HfSn contact on ZnO(0001) / r2SCAN with HSE06 band edges (remark: this method failed its lab check) / φ$_{Bn}$: -0.66 eV / φ$_{Bp}$: 3.16 eV